crystal	symmetry	theory	shear modulus [GPa]	Young's modulus [GPa]
Hf4Si3AsTe4	Pmm2, No. 25	DFT-r2SCAN	31	73
BaAgBiSe3	P2_1/m, No. 11	r2SCAN+rVV10	22	56